Simulation summary

At the DFT (PBEsol) level, the (11-20) TaNbC2 surface in #166 (9.4 Å slab) shows a surface energy of 3.5 J/m².
According to DFT (r2SCAN), a neutral Nb-on-C antisite (site 4 of 4) in VTa2NbC4 in Pmm2 (32-atom cell) has a density of states within about 0.4 eV of the Fermi energy of 0.378 states/eV per atom.
At the DFT (PBEsol) level, a neutral V_Te center in SnSb2S2Te2 in #166 (28-site supercell) shows a density of states within about 0.4 eV of the Fermi energy of 0.413 states/eV per atom.
At the hybrid DFT (HSE06) level, a Sn_In center in InAl2N3 in #4 (1 out of 4) shows a computed widest gap in the density of states around E_F of 2.065 eV and a computed HOMO-LUMO gap of 0.000 eV.
At the SCAN level, FeTaO4 in #63 shows a max. atomic spin moment m_s of 4.166 μ_B. Experiment gives FeTaO4 (P42/mnm) an ordered moment of 2.96 μB (for Fe, 77 K).
According to DFT (PBE), a Ge_Cr center in MnCr2O4 in #216 (1 out of 8) (remark: doubtful: the moment doesn't fit the electron count, so bands are partly filled on this k-mesh) has a M_tot per cell of 20.13 μ_B and a max. atomic spin moment m_s of 4.421 μ_B.
At the MACE-MPA-0 (machine-learned potential) level, a neutral Li_i center in Sn3Ge3N8 in #166 (28-atom simulation cell, with respect to the elemental phases) shows a formation enthalpy of 0.6 eV.
At the DFT (LDA) level, the (10-10) surface of NiAs-type SnCu in P63/mmc (7.1 Å film) shows a mean nearest-neighbour distance of 2.510 Å, a vertical distance between the film's topmost and bottommost nuclei of 5.330 Å and a shortest interatomic distance of 2.447 Å.
According to DFT (r2SCAN), a neutral Ge_Sn center (site 3 of 3) in Sn3Ge4Si5 in #156 (36-site supercell) has a computed HOMO-LUMO gap of 0.000 eV.
At the HSE06@PBE level, chalcopyrite AgInS2 shows a computed lowest direct band-gap energy E_dir of 1.375 eV. Experimentally, it has a band gap of 1.9 eV (chalcopyrite, direct, at unspecified low temperature, electroreflectance).
According to DFT (r2SCAN), L12 LaPb3 in #221 has a bulk elastic modulus of 52 GPa.
At the DFT (PBE) level, a sheet of CrSiTe3 in #148 (2 ML) shows an electron affinity (EA) of 4.5 eV.
At the RPBE level, the (110) HfZrO4 surface in #88 (7.1 Å slab) (remark: doubtful: it includes the strain energy of another functional's geometry) shows a surface energy of 0.7 J/m².
At the AM05 level, ThZn4 in I4/mmm (under -1.5% of biaxial strain in the (001) plane) shows a density of states within about 0.4 eV of the Fermi energy of 0.600 states/eV per atom.
At the DFT (PBEsol) level, the (10-10) MnFe2 surface in #164 (13.6 Å slab) shows a computed bandgap of 0.0 eV.
According to DFT (LDA), an In_Si center in FeB-type LaSi in #62 (x_In = 25%) has a density of states within about 0.4 eV of the Fermi energy of 0.864 states/eV per atom.
At the PBE+D3(BJ) level, a neutral S vacancy (next to 6 Mg) in Mg4ZnS5 in C2/m (30-atom cell, from the pure elements) (remark: doubtful: it includes the strain energy of another functional's geometry) shows a formation enthalpy of 4.8 eV.
At the DFT (r2SCAN) level, a neutral V_Nb center (site 6 of 8) in Nb4CP3 in #156 (48-site supercell) shows a density of states within about 0.4 eV of the Fermi energy of 0.444 states/eV per atom.
According to DFT (PBE), AlGaN2 in #8 has a crystallographic density D_x of 4.624 g/cm³, a mean nearest-neighbour distance of 1.919 Å, a lattice constant a of 11.65 Å, a cell length b of 3.174 Å, a unit-cell parameter c of 5.491 Å and a lattice angle β of the conventional cell of 118.1 deg.
At the DFT (PBE) level, Sc2InAlN4 in #12 shows a lowest ω_opt(Γ) (< 0 if imaginary) of 145.4 1/cm and a mean electronic dielectric constant ε_∞ of 8.416.
At the DFT (r2SCAN) level, the (001) BC8 C surface (6.7 Å slab, dangling bonds saturated with H) shows a computed bandgap of 3.1 eV. Experimentally, bulk C (diamond, Fd-3m) has a band gap of 5.6 eV.
At the DFT (PBE) level, TiFeCo2 in #225 shows an atomic volume of 12 Å^3/atom.
At the DFT (LDA) level, the (001) fcc La surface in #225 (12.8 Å slab) shows a computed bandgap of 0.0 eV. Experimentally, bulk La (fcc, Fm-3m) has a band gap of 0 eV (a metal, no gap).
According to revPBE, the (10-10) TiMoN2 surface in #164 (7.4 Å slab) (remark: doubtful: it includes the strain energy of another functional's geometry) has a surface energy of 1.9 J/m².
At the DFT (PBE) level, LaNi2B2C in #139 shows an atomic volume of 12 Å^3/atom.
At the rev-vdW-DF2 level, an Al_Zn center (site 1 of 2) in Pb2ZnO3 in #99 (1 out of 4) shows a substitution energy of -1.7 eV.
According to DFT (PBEsol), CsSrI2Cl in Pm has a m_e* of 0.34 m₀.
At the DFT (PBEsol) level, the (11-20) NaYbS2 surface in #166 (5.8 Å slab) (remark: 4f levels left out) shows an ionization potential of 4.6 eV.
According to LAK, a neutral V_Si center (next to 1 Ge and 3 Si) in Si4Ge3Sn in #156 (32-atom simulation cell, with respect to the elemental phases) (remark: doubtful: it includes the strain energy of another functional's geometry) has a formation enthalpy of 0.7 eV.
According to PBE0@PBE, the (110) cubic GaN surface (9.5 Å slab) has an ionization potential of 6.9 eV. Experimentally, GaN (P63mc) has an ionisation energy of 7.5 eV (p-type; sum of electron affinity and band gap).
According to MACE-MPA-0 (machine-learned potential), CoCuSi4 in #166 has a lowest ω_opt(Γ) (< 0 if imaginary) of 52.24 1/cm.
According to DFT (PBE), a neutral N_i center in HfZrN2 in #123 (32-site supercell) has a greatest distance moved by any host atom of 0.346 Å.